First-principles data

- Ba2GaNbO6 (Fm-3m): r2SCAN ρ 6.75 g/cm^3, energy relative to the most stable decomposition products -5 meV per atom, cohesive energy 5.98 eV/atom
- RaLaCuSe3 (Cmcm): r2SCAN ρ 6.33 g/cm^3, energy relative to the most stable decomposition products -47 meV per atom, cohesive energy 4.65 eV/atom
- Ni2In3 (P-3m1): r2SCAN ρ 8.72 g/cm^3, energy relative to the most stable decomposition products -21 meV per atom, cohesive energy 3.52 eV/atom, DOS at the Fermi level 0.31 per eV per atom
- Rb2Pd3Se4 (Fddd): r2SCAN+rVV10 ρ 5.67 g/cm^3, energy relative to the most stable decomposition products -58 meV per atom, cohesive energy 3.68 eV/atom
- NaAgO (P42/ncm): r2SCAN ρ 5.39 g/cm^3, energy relative to the most stable decomposition products 34 meV per atom, cohesive energy 3.13 eV/atom
- Cs2Rb3K4As3 (P-3m1): r2SCAN+rVV10 ρ 3.57 g/cm^3, cohesive energy 1.87 eV/atom
- cubic Laves phase YCo2 (Fd-3m): PBE ρ 7.42 g/cm^3, energy relative to the most stable decomposition products -4 meV per atom, cohesive energy 4.93 eV/atom, DOS at the Fermi level 1.05 per eV per atom
- ZrPdAuZn (P4/nmm): PBE ρ 10.94 g/cm^3, cohesive energy 4.08 eV/atom, DOS at the Fermi level 0.65 per eV per atom